First-principles data

## dolomite-type SrSn(BO3)2, (10-14) surface plane
band alignment in G0W0 (on r²SCAN's bands) results
remark: about 0.9 eV more on a face of like energy
ionisation energy by G0W0 at the most stable face: 8.79 eV
electron affinity by G0W0 at the most stable face: 1.77 eV

## Lu2Zn4HfO4S5 (C222), (510) surface
r2SCAN results
surface energy: 0.81 J/m2